Compound & System & Theory & Remark & Soft-mode frequency (E ∥ a) [1/cm] & Soft-mode wavenumber along b [1/cm] & Soft-mode frequency along the c axis [1/cm] & Soft-mode share of the a-axis lattice permittivity & Fraction of the b-axis ionic permittivity due to the soft mode & Fraction of the c-axis ionic permittivity due to the soft mode \\
\hline
TiO$_2$ (rutile phase, 8-f.u. supercell, 2 Ti replaced with Te) & one special quasirandom structure, stress-free, monoclinic Cm, axes of the ideal rutile cell ordered a ≤ b & DFT (PBEsol) & the same calculation in r2SCAN+rVV10 missed its lab check; the cell is polar, so this may be a frozen ferroelectric's response; undoped rutile TiO2 comes out much too soft & 45 & 45 & 50 & 0.49 & 0.49 & 0.36 \\
perovskite-structured CaSnO$_3$ & Pnma phase, no external stress, a ≤ b ≤ c in pseudocubic notation & r2SCAN+rVV10 & this method missed its lab check & 114 & 199 & 199 & 0.30 & 0.16 & 0.16 \\
(Al, F) co-doped rutile TiO$_2$ with 1 Al replacing Ti and 1 F replacing O in 8 formula units & most stable configuration found, (001)-oriented film, 0% in-plane biaxial strain, Cm symmetry, axes of the ideal rutile cell, a ≤ b & DFT-LDA & the same calculation in r2SCAN+rVV10 missed its lab check; r2SCAN+rVV10 missed a lab check of how strain shifts anatase's soft mode; undoped rutile TiO2 comes out much too soft & 67 & 67 & 122 & 0.18 & 0.18 & 0.62 \\
periodically repeated stack of (001)-oriented TiO$_2$ and ZrO$_2$ layers on a common anatase lattice & repeat unit of 2 then 2 cation planes, zero applied stress, space group P21/m, ideal anatase parent-cell axes, a ≤ b & DFT-LDA & the same calculation in r2SCAN+rVV10 missed its lab check & 50 & 161 & 283 & 0.23 & 0.18 & 0.12 \\
TiO$_2$ (rutile phase, 8-f.u. supercell, 3 Ti replaced with Hf) & one special quasirandom structure, stress-free, Imm2 symmetry, parent rutile axes with a ≤ b & DFT-LDA & the same calculation in r2SCAN+rVV10 missed its lab check; the cell is polar, so this may be a frozen ferroelectric's response; undoped rutile TiO2 comes out much too soft & 171 & 171 & 97 & 0.47 & 0.47 & 0.14 \\
perovskite SrHfO3 with 1 Hf for Sr and 1 Sr vacancy in 8 formula units & lowest arrangement found, stress-free, space group Pmm2, pseudocubic axes a ≤ b ≤ c & DFT-LDA & the same calculation in r2SCAN+rVV10 missed its lab check & 45 & 75 & 167 & 0.42 & 0.14 & 0.11 \\
rutile TiO2 with 2 In for Ti and 2 interstitial Li in 8 formula units & lowest arrangement found, stress-free, space group C2, the ideal rutile cell's axes a ≤ b & DFT-LDA & the same calculation in r2SCAN+rVV10 missed its lab check; the cell is polar, so this may be a frozen ferroelectric's response; undoped rutile TiO2 comes out much too soft & 198 & 198 & 69 & 0.13 & 0.26 & 0.13 \\
perovskite-structured BaTiO$_3$ & film orientation (001), biaxial strain -1%, space group Cm (No. 8), pseudocubic frame with a ≤ b & r2SCAN+rVV10 & this method missed its lab check; functionals give different space groups; the cell is polar, so this may be a frozen ferroelectric's response; r2SCAN+rVV10 missed a lab check of how strain shifts anatase's soft mode & 139 & 139 & 165 & 0.58 & 0.62 & 0.31 \\